SrAlGe, thin film exposing the (11-20) face, thickness: approx. 11 Å, indexing: ordered cell, substitution: Ga for outermost Al
functional: PBEsol+D3(BJ)
workfunction: 3.81 eV

WSSe (P3m1, No. 156), nanosheet, 1 layer thick
functional: PBE+SOC
remark: doubtful
ionisation energy: 5.57 eV

TiTaAlC (P-3m1), Si substituting for Al, 1 in 8
functional: PBEsol
remark: doubtful: it includes the strain energy of another functional's geometry
substitution energy E_sub: -0.29 eV

(10-10)-oriented NiPt surface (R-3m, No. 166), 4.7 Å thick film
functional: PBE
mean density of states in a window of roughly ±0.2 eV centred on E_F: 1.577 states/eV per atom
spin polarisation near the Fermi level: -55.60 %
largest local spin magnetic moment μ_spin: 0.934 Bohr magnetons